Q: What does r²SCAN+rVV10 give for polar o-Hf0.5Zr0.5O2 co-doped on the cation sublattice with Ge (3.12%) and Ce (3.12%) (stress-free, single Hf15Zr15GeCeO64 special quasirandom structure, collective polarization reversal through the Pbcm intermediate with oxygen crossing the cation planes) (remark: not checked against measurements)?
A: The ΔE_sw (switching barrier) is 148.9 meV per formula unit, the energy of the polarization-reversed state with respect to the starting state, for a fixed dopant arrangement is 2.1 meV per formula unit and the P_s along c (ΔP/2) is 71.9 μC/cm2.